1. MnAu14Sn in P4/mmm: PBEsol min. optical phonon freq. at Γ (imag. as negative) 41.42 cm-1
2. CoPSe in P21/c: r2SCAN (remark: doubtful: the gap is so narrow that the bands may be inverted) average electron effective mass 0.70 m0
3. RbVOBr4 in C2, no. 5: HSE06+D3(BJ) computed band gap 2.0 eV
4. HgMg5Se4Te2 in P3m1, no. 156: r2SCAN c33 73.07 GPa, c44 13.27 GPa, Hill-averaged Poisson ratio 0.348, longitudinal wave speed cL in a polycrystal 3.920 km s⁻¹, aggregate shear-wave velocity VS 1.891 km s⁻¹, ΘD (elastic) 205.8 K
5. WSn2S4Se2 in C2/m, no. 12: vdW-DF near-Fermi-level density of states (DOS, window half-width ≈ 0.2 eV) 0.478 states/eV per atom
6. GeCl2F2 in Fdd2, no. 43: HSE06+D3(BJ) (remark: doubtful: it includes the strain energy of another functional's geometry) enthalpy of formation -1.8 eV atom⁻¹
7. CaLiSeF in P4/nmm, no. 129: PET-MAD-S 1.6 (machine-learned potential) VRH shear modulus G 29.77 GPa, E_VRH 74.86 GPa, c11 105.8 GPa, c12 19.25 GPa, c13 31.99 GPa, c33 85.01 GPa
8. TaNi6Cd in P4/mmm, no. 123, (001) in-plane biaxial strain of -2%: r2SCAN unit-cell edge length a 3.593 Å, cell length c 7.481 Å, density ρ 11.10 g/cm^3, ⟨dNN⟩ 2.541 Å, shortest Ni–X distance (X in the first shell) 2.541 Å, largest Ni–ligand distance in the first coordination shell 2.645 Å